Calculated properties

Compound & Symmetry & System & Theory & Remark & Result \\
\hline
H diffusion along the Σ17 (410)[001] symmetric tilt grain boundary in fcc Cu & - & - & RPBE & the same calculation in r2SCAN missed its lab check & migration barrier of the interstitial H (along [001]) 0.15 eV; migration barrier of the interstitial H (along [1-40]) 0.47 eV \\
orthorhombic Sb2Se3 & Pnma & Br on Se's site, on the 4c site with 3 Sb neighbours at a mean 2.76 Å & r2SCAN+rVV10 with HSE06 band edges & a lower state may be missing; this method missed its lab check & transition level above valence band (+1/-1) 1.19 eV; transition level below conduction band (+1/-1) 0.22 eV \\
one niobium atom incorporated on the silicon sublattice in the outermost plane of the silicon-terminated (021) face of ZrSi$_2$ & - & axes c < a < b & RPBE on rescaled rev-vdW-DF2 geometries & the same calculation in rev-vdW-DF2 missed its lab check on pure metals & substitution energy (Nb taken from solid Nb, Si returned to solid Si) 2.28 eV; segregation energy (from the like site 5.6 Å deep, negative if this site is favored) 0.67 eV \\
monoclinic hafnium dioxide & - & Sr atom occupying a Hf lattice site paired with a Ta atom occupying a Hf lattice site, in its lowest form at each charge & DD-r2SCAN & not checked against measurements & relaxation volume (charge -2, Fermi level at the valence band top) 13.2 Å³; relaxation volume (charge -2, Fermi level at the conduction band bottom) 10.7 Å³ \\
amorphous mixed oxide of indium, gallium and zinc in the atomic proportions 4:1:1 & - & O atom (bonded to 3 In; 3.16 Å from the defect) at an O vacancy (charge 0; the missing O was bonded to 4 In; nearest metals In at 1.9 Å, In at 2.2 Å, In at 2.3 Å, In at 2.7 Å and In at 3.9 Å) & DFT (r2SCAN) & such values missed their lab check; a learned potential made the glass & quadrupole coupling C_Q of ¹⁷O 5.23 MHz; field-gradient asymmetry η 0.29 \\
monoclinic P21/c Hf$_{0.25}$Zr$_{0.75}$O$_2$ doped with 6.25% Ti on the cation sites & - & stress-free, one quasi-random Zr23Hf7Ti2O64 cell & r2SCAN+rVV10 & - & mean Bader charge of Ti 2.35 e; mean Bader charge of Zr 2.68 e; mean Bader charge of Hf 2.72 e; mean Bader charge of O -1.34 e \\
AlN (aluminium nitride) & - & Au atom occupying an Al lattice site, charge -2, atom: N with 3 Al at 1.81 Å and 1 Au at 2.29 Å, 2.3 Å from the defect & DFT (r2SCAN) & - & Bader charge of N (ground state) -2.18 e; change in the Bader charge of N (from the perfect crystal) 0.22 e \\
β-ZrF$_4$(100) decorated with a single ZrF$_4$ unit & - & reaction Zr(NH2)3* + F* → ZrF(NH2)3(g) at the added Zr atom (originally bonded to 6 F), 1.54 nm² cell & r2SCAN+rVV10 & not checked against measurements; a state may be metastable & desorption energy of the etch product 3.51 eV \\
4H-carborundum & P6$_3$mc & B atom occupying a Si lattice site paired with a B atom occupying a Si lattice site, 4H polytype, charge -1, C1 symmetry, local vibrational mode: the 3rd highest of 5, mostly of atoms other than the defect's B and B, in a phonon gap & DFT (r2SCAN) & - & share of the mode's kinetic energy (on a C 1.75 Å from the defect's B) 0.18; share of the mode's kinetic energy (on a C 1.65 Å from the defect's B) 0.17; share of the mode's kinetic energy (on a C 1.66 Å from the defect's B) 0.16; share of the mode's kinetic energy (on a C 1.77 Å from the defect's B) 0.12; share of the mode's kinetic energy (on the defect's B with the longer distance to its nearest C) 0.04; share of the mode's kinetic energy (on a C 1.81 Å from the defect's B) 0.04 \\
trigonal Ta$_2$N (tantalum heminitride) & P-31m & interstitial S atom, S takes a site of N and pushes that atom out, under 1 bar of S2, if no compound forms & DFT (r2SCAN) & not checked against measurements; the lowest interstitial has a host atom off its site, which may take a high barrier to reach; in the undisturbed crystal it would dissolve less, bind to vacancies more strongly and perhaps move faster & log10 of the solubility in S atoms per host atom (100 °C) -35.3; log10 of the solubility in S atoms per host atom (400 °C) -22.0; log10 of the solubility in S atoms per host atom (800 °C) -15.8 \\
single Pb atom on freestanding 1T-HfS$_2$ monolayer with one S vacancy in the top S layer & - & where it lands from above & r2SCAN+rVV10 & the spin state depends on the k-mesh & Hirshfeld moment of Pb 0.01 μB; net spin moment 2 μB \\
amorphous indium-gallium oxide (1:2 In:Ga) & - & O atom (bonded to 2 In and 1 Ga; 3.81 Å from the defect) at interstitial H (charge +1; as a hydroxyl; nearest metals Ga at 2.5 Å, In at 2.6 Å, Ga at 2.7 Å, Ga at 2.8 Å and In at 3.2 Å) & DFT (r2SCAN) & such values missed their lab check; a learned potential made the glass & quadrupole coupling C_Q of ¹⁷O -3.64 MHz; field-gradient asymmetry η 0.80 \\
TiO2 & P42/mnm & rutile-type structure, in shear on (001) along [010], other stresses relaxed & DFT (r2SCAN) & on a k-mesh that may miss the band edges & calculated band gap (at 0% shear strain) 2.21 eV; calculated band gap (at 1.4% shear strain) 2.21 eV \\
alpha-quartz SiO2 & P3221 & Mg on Si's site next to interstitial Li, charge +1, spin 1, about C2 symmetry, nucleus: Si with 4 O at 1.59 to 1.68 Å, 1.68 Å from the atom with the most spin, mean of 2 alike & PBEsol on HSE06 geometries & the ground state is unsure; the isotropic part lacks core polarization & isotropic ²⁹Si hyperfine coupling a 14.8 MHz; axial ²⁹Si hyperfine coupling b (A∥ = a + 2b) -0.29 MHz \\
amorphous mixed oxide of indium, gallium and zinc in the atomic proportions 3:1:2 & - & In atom (with a share of the trapped electrons; neighbours O at 2.16, 2.21, 2.25 and 2.43 Å; nearest metal Ga at 2.73 Å; 2.66 Å from the defect) at interstitial H (charge -1; as a hydroxyl; nearest metals Ga at 2.6 Å, In at 2.7 Å, In at 2.7 Å, Zn at 2.8 Å and Zn at 2.8 Å) & DFT (r2SCAN) & such values missed their lab check, which had only other elements; a learned potential made the glass; metals trap two of the electrons, and in HSE06 such forms are almost never as stable as charge +1; includes a lasting rearrangement of the glass & quadrupole coupling C_Q of ¹¹⁵In -220 MHz; field-gradient asymmetry η 0.62 \\
InP (indium(III) phosphide) & - & Rh atom occupying an In lattice site, net spin 2 μB at charge 0 and 3 μB at charge -1 & HISS + one-dimensional multiphonon theory with HSE06 coupling & the spin is unsure; from an extrapolated curve; other routes probably dominate; such values missed their lab check badly, and real capture can be far faster & direct multiphonon capture cross-section at 300 K (hole capture at charge -1) 9.6e-18 cm² \\
bare Ir(111) & - & ordered monolayer of the alcohol C8H18O (R-OH → RO* + ½ H2, R = octyl), 5.24 molecules per nm², 1 per cell & rev-vdW-DF2 & this kind of calculation missed its lab check; such tilts were far too large & tilt of the tails from the surface normal 31 degrees \\
BAs (F-43m) with Se on 1.56% of the As sites (5.7×10²⁰ cm⁻³) & - & periodic array of neutral dopants, at the undoped r2SCAN lattice, no spin-orbit coupling & DFT (r2SCAN) & the same calculation in HSE06 missed its lab check & optical effective mass (undoped host with as many electrons in rigid bands) 0.330 m_e; unscreened plasma energy (undoped host with as many electrons in rigid bands) 1.54 eV \\
aqueous cleavage of the Si-N bond of Si(OSi(OH)3)(OH)2-NHSiH3 (a cluster model of nitride with silica on it) by F⁻ with NH4⁺ & - & 3 further explicit waters, etchant at 1 mol/L, its parts already together, associative path & ωB97M-V/C-PCM//B3LYP-D4 & this method missed its lab check; the change with temperature is unreliable; ωB97M-V's Si-N barriers are far below those from measured etch rates & log10 of the Eyring rate per bond in s⁻¹ (80 °C, 1 mol/L of preassociated etchant) 6.1 \\
α-Al2O3 & R-3c & Mg on Al's site next to N on O's site, charge 0, spin 1, about C1 symmetry, nucleus: Al with 5 O at 1.83 to 1.96 Å and 1 N at 1.93 Å, 1.93 Å from the atom with the most spin & hybrid DFT (HSE06) & the isotropic part lacks core polarization & isotropic ²⁷Al hyperfine coupling a -17.0 MHz; axial ²⁷Al hyperfine coupling b (A∥ = a + 2b) 2.06 MHz \\
Al7BN8 & Cm & W on B's site, an ordered alloy & G0W0 from r2SCAN + r2SCAN relaxation energies & spin-orbit coupling matters here, and is left out; less sure for a partly filled d or f shell; an unsure finite-size correction; the host's gap may be too narrow; not converged with the cell's size; not checked against measurements & transition level above valence band (+3/+2) 1.73 eV \\
amorphous In-Ga oxide (In:Ga = 1:1) & - & O atom (bonded to 1 In and 2 Ga; 3.46 Å from the defect) at an O vacancy (charge 0; the missing O was bonded to 3 Ga; nearest metals Ga at 1.5 Å, Ga at 1.6 Å, Ga at 2.4 Å, In at 3.4 Å and Ga at 3.4 Å) & DFT (r2SCAN) & such values missed their lab check; a learned potential made the glass & quadrupole coupling C_Q of ¹⁷O 5.55 MHz; field-gradient asymmetry η 0.66 \\
B3 aluminium phosphide & - & I atom occupying a P lattice site & DD-RSH-CAM & - & distance from the I atom to its nearest neighbour, Al (charge +2) 2.76 Å; displacement of the I atom from the lattice site (charge +2) 0.02 Å; distance from the I atom to its nearest neighbour, Al (charge +1) 2.75 Å; displacement of the I atom from the lattice site (charge +1) 0.14 Å; distance from the I atom to its nearest neighbour, Al (charge 0) 2.73 Å; displacement of the I atom from the lattice site (charge 0) 0.15 Å \\
amorphous In-Ga oxide (In:Ga = 1:5) & - & O atom (bonded to 1 In and 2 Ga; 3.22 Å from the defect) at an O vacancy holding two H (charge +2; as one H on metal and a hydroxyl; the missing O was bonded to 1 In and 2 Ga; nearest metals Ga at 1.8 Å, Ga at 1.9 Å, In at 2.5 Å, Ga at 3.2 Å and Ga at 3.6 Å) & LAK on r2SCAN geometries & such values missed their lab check; a learned potential made the glass & quadrupole coupling C_Q of ¹⁷O 4.66 MHz \\